Computed values

## NaGeP (R3m), neutral P vacancy, 48-atom cell, from the pure elements
hybrid DFT (HSE06) results
remark: doubtful: it includes the strain energy of another functional's geometry
E$_f$: 2.7 eV

## Hf$_8$Sn intermetallic (I4/mmm), (1 0 0) surface plane, 9.5 Å film
hybrid DFT (HSE06) results
electron work function: 3.5 eV

## calcium indium fluoride CaInF$_6$ (Fm$\bar{3}$m), (0 0 1) surface plane, 12.9 Å film
DFT-PBEsol results
electronic density of states near the Fermi level (within about 0.2 eV): 1.981 states/eV per atom

## Mo8P5 (Pm), Sb substituting for P (site 3 of 5), 1 in 10
DFT-PBEsol results
substitution energy E$_{sub}$: 3.0 eV

## MgCdHf$_2$Ti$_2$O$_{10}$ (Cm)
WC results
remark: doubtful
electron effective mass: 4.23 m0

## Cr$_6$Rh$_5$Pt intermetallic (Immm), (0 0 1) surface plane, 5.6 Å film
DFT (r2SCAN) results
electronic density of states near the Fermi level (within about 0.2 eV): 1.166 states/eV per atom
spin polarization near E$_F$: 41.40 %
maximum atom-resolved spin moment: 3.450 Bohr magnetons

## AgHg2AlSe4 (I-42m)
hybrid DFT (HSE06) results
formation energy from the elements: -0.5 eV/atom

## InAl$_4$As$_3$Sb$_2$ (0 1 0) surface (Cm), 4.2 Å film
HSE12 results
ionization potential (IP): 5.9 eV

## Ca$_2$LaZn$_2$Ga$_2$ intermetallic (R$\bar{3}$m), (11$\bar{2}$0) surface plane, 6.6 Å film
r2SCAN+D3(BJ) results
electronic density of states near the Fermi level (within about 0.2 eV): 0.833 states/eV per atom

## MgLa2Zn3Al4 (C222)
r2SCAN+SOC results
electronic density of states near the Fermi level (within about 0.4 eV): 0.313 states/eV per atom

## Rh$_2$CoAl$_3$ intermetallic (P4/mmm)
LDA (VWN) results
electronic density of states near the Fermi level (within about 0.2 eV): 0.336 states/eV per atom
maximum atom-resolved spin moment: 0.000 Bohr magnetons

## Sb4SSeTe4, neutral Te vacancy (site 1 of 4) in a sheet, supercell of 20 atoms
revTPSS results
remark: doubtful
ionization potential (IP): 4.5 eV

## Pt5Cu (Pm)
DFT-PBEsol results
atomic volume: 15 A^3/atom

## SnGe$_3$O$_8$ (P2/m), Se$_{O}$ center (site 3 of 4), 1 in 32
BEEF-vdW results
calculated largest energy gap near the Fermi level: 0.591 eV
calculated energy separation between the highest filled and lowest empty states: 0.591 eV

## In2Ga3N5 (I-4m2), neutral Ga interstitial, 50-atom cell
hybrid DFT (HSE06) results
calculated energy separation between the highest filled and lowest empty states: 0.000 eV

## Mg$_3$Ga$_2$Al intermetallic (Ibam)
PET-OMat-S (machine-learned potential) results
atomic volume: 20 A^3/atom